DFT results

| Crystal | Case | Theory | Remark | Bond dissociation energy at 0 K [eV] |
|---|---|---|---|---|
| the gas-phase dissociation TiF2(NMe2) → TiF(NMe2) + F | - | r2SCAN-D4//ωB97X-D3(BJ) | not checked against measurements | 6.62 |
| gas-phase dissociation Cu(OH)(dmap) → Cu(dmap) + OH | dmap: 1-dimethylamino-2-propoxo | B2GP-PLYP-D3(BJ)//ωB97X-D3(BJ) | not checked against measurements | 2.74 |